Computed values

r²SCAN-D4//ωB97X-D3(BJ) gives the gas-phase dissociative electron attachment e⁻ + HfMeF → HfF + CH3⁻ (remark: not checked against measurements; the spin-orbit correction may lower a closed shell slightly too much) a thermochemical threshold energy at 0 K of 3.07 eV.
ωB97X-D3(BJ) predicts that the transition state of the gas-phase reaction HfCp2Cl2 + cyclo[NHSiH2NHSiH2] → Hf(NHSiH2NHSiH2Cl)Cp2Cl (singlet path; second reactant: a molecular model of a silazane ring of two Si; surface modeled: silicon nitride) has a Hf-Cl distance (breaking bond) of 2.72 Å, a Hf-Cl Mayer bond order (breaking bond) of 0.56, a Si-N distance (breaking bond) of 1.91 Å, a Si-N Mayer bond order (breaking bond) of 0.74, a Hf-N distance (forming bond) of 2.25 Å and a Hf-N Mayer bond order (forming bond) of 0.55.
a collision-limit estimate on ωB97M-V//PBE0-D3(BJ) gives the gas-phase reaction ReI → Re + I (remark: not checked against measurements; a ground state's spin is unsure) a log10 of an upper bound on the high-pressure rate constant in s⁻¹ (200 °C) of -4.2, a log10 of an upper bound on the high-pressure rate constant in s⁻¹ (300 °C) of -1.1 and a log10 of an upper bound on the high-pressure rate constant in s⁻¹ (400 °C) of 1.1.
scalar-relativistic PBE0 predicts that a two-atom system of uncharged Ti and Y in free space (pair energy minus the sum of the isolated-atom energies, lowest state found) (remark: not checked against measurements) has an interaction energy (2 Å apart) of -0.180 eV and an interaction energy (2.2 Å apart) of -0.700 eV.
r²SCAN+rVV10 predicts that polar orthorhombic Hf0.5Zr0.5O2 (space group 29) with a cation-site Ge fraction of 6.25% ((111) film, -1% biaxial strain, one Hf15Zr15Ge2O64 SQS) has a mean Born effective charge of Ge of 4.43 e, a mean Born effective charge of Hf of 5.23 e, a mean Born effective charge of Zr of 5.31 e and a mean Born effective charge of O of -2.61 e.
PBEsol + defect scattering theory predicts that a palladium dopant on an aluminum site in ruthenium aluminide (space group Pm-3m, No. 221) (remark: not checked against measurements) has a residual resistivity in the dilute limit of 7.26 μΩ cm per at.%.
CCSD(T)//ωB97X-D3(BJ) gives the gas-phase dissociative ionization e⁻ + InMe(CF3) → InMe + CF3⁺ + 2 e⁻ (remark: not checked against measurements) a thermochemical threshold energy at 0 K of 10.18 eV.
LAK on r²SCAN geometries predicts that an O atom (bonded to 2 Ga and 1 Zn; 2.55 Å from the defect) at an O vacancy holding one H (charge +1; as H on metal; the missing O was bonded to 2 In and 1 Ga; nearest metals Ga at 1.7 Å, In at 2.2 Å, In at 2.3 Å, Zn at 2.7 Å and Zn at 3.5 Å) in amorphous In-Ga-Zn oxide (In:Ga:Zn = 4:2:3) (remark: such values missed their lab check; a learned potential made the glass) has a quadrupole coupling C_Q of ¹⁷O of 3.34 MHz.